Simulation summary

Task: estimate the r²SCAN result for LaOSe (space group Cmce) (remark: without LO-TO splitting).
Answer: highest-frequency Γ mode without LO–TO splitting 478 cm⁻¹

Task: estimate the r²SCAN+rVV10 result for BiInS₂ (space group R3m) (remark: without LO-TO splitting).
Answer: highest-frequency Γ mode without LO–TO splitting 243 cm⁻¹

Task: estimate the r²SCAN+rVV10 result for C2H6N4NaO4P (space group C2/c) (remark: without LO-TO splitting).
Answer: highest-frequency Γ mode without LO–TO splitting 3548 cm⁻¹

As measured, Sn (I41/amd) has a highest zone-centre phonon of 126.6 cm⁻¹ (β-Sn, Γ5 mode, zero-pressure value of fit to pressure data, Raman spectroscopy).
Q: What does r²SCAN give for beta-Sn (remark: without LO-TO splitting)?
A: The highest-frequency Γ mode without LO–TO splitting is 123 cm⁻¹.

Task: estimate the r²SCAN result for ZnZr₂F₁₁ (space group C2/c) (remark: has imaginary modes; without LO-TO splitting).
Answer: highest-frequency Γ mode without LO–TO splitting 613 cm⁻¹

Task: estimate the r²SCAN result for Sr₂La₂O₅ (space group Cmce) (remark: without LO-TO splitting).
Answer: highest-frequency Γ mode without LO–TO splitting 516 cm⁻¹

Q: What does r²SCAN give for Hf2ZrN2 (space group R-3m) (remark: without LO-TO splitting)?
A: The highest-frequency Γ mode without LO–TO splitting is 497 cm⁻¹.

Q: What does r²SCAN give for BaSb₂O₆ (space group Fddd) (remark: without LO-TO splitting)?
A: The highest-frequency Γ mode without LO–TO splitting is 702 cm⁻¹.

Task: estimate the r²SCAN result for Ba2Sr(AsO4)2 (space group R-3m) (remark: has imaginary modes; without LO-TO splitting).
Answer: highest-frequency Γ mode without LO–TO splitting 874 cm⁻¹

Task: estimate the r²SCAN result for WN₂ (space group Fd-3m) (remark: without LO-TO splitting).
Answer: highest-frequency Γ mode without LO–TO splitting 1251 cm⁻¹

Task: estimate the r²SCAN+rVV10 result for Sr₃Sc₂Bi₄ (space group C2/m) (remark: without LO-TO splitting).
Answer: highest-frequency Γ mode without LO–TO splitting 252 cm⁻¹

Q: What does r²SCAN give for Ga₂SeS₂ (space group Cc) (remark: without LO-TO splitting)?
A: The highest-frequency Γ mode without LO–TO splitting is 397 cm⁻¹.